RPBE predicts that interfacial diffusion of Zn at the Cu(111)/α-quartz SiO2(0001) coincidence interface with O termination (near-coincidence 4:1 cell, rotated through 0°, SiO2 layer under 2.8% and 2.8% in-plane strain) (remark: the same calculation in r2SCAN missed its lab check; an idealized interface) has a Zn_Cu–V_Cu pair migration barrier along [-101] of 1.06 eV and a Zn_Cu–V_Cu pair migration barrier along [1-21] of 1.06 eV.